Calculations on a shorted capacitor of polar (Pca21) HfO2 (111) between Al(111) electrodes (6 cation planes thick, fcc Al strained to fit the film, abrupt single-domain model, polarization counted from cubic fluorite, at the interface that the polarization points toward) with r2SCAN+rVV10 (remark: not checked against measurements) yield an areal density of O(film)–Al(electrode) contacts of 4.5 per nm², a smallest interatomic separation between film-side O and electrode-side Al of 1.83 Å, an average O(film)–Al(electrode) contact distance of 1.84 Å, an areal density of Hf(film)–Al(electrode) contacts of 22.3 per nm², a smallest interatomic separation between film-side Hf and electrode-side Al of 3.08 Å and an average Hf(film)–Al(electrode) contact distance of 3.28 Å.
With r2SCAN+rVV10, we obtain for a shorted ZrO2-based FeCAP (Pca21 phase, (111) orientation) with Al(111) electrodes (6 cation planes thick, fcc Al strained to fit the film, abrupt single-domain model, polarization counted from cubic fluorite, at the interface that the polarization points away from) (remark: not checked against measurements) an areal density of O(film)–Al(electrode) contacts of 6.6 per nm², a smallest interatomic separation between film-side O and electrode-side Al of 1.80 Å, an average O(film)–Al(electrode) contact distance of 1.85 Å, an areal density of Zr(film)–Al(electrode) contacts of 19.7 per nm², a smallest interatomic separation between film-side Zr and electrode-side Al of 3.33 Å and an average Zr(film)–Al(electrode) contact distance of 3.41 Å.